At the r2SCAN level, the (100) surface of Ba3SnCl2 (space group Immm) (9.5 Å film) shows an electron work function of 2.23 eV.

At the PBEsol level, the (101) surface of Ti4CoSn (space group P4/mcc) (8.0 Å film) shows an electron work function of 3.96 eV.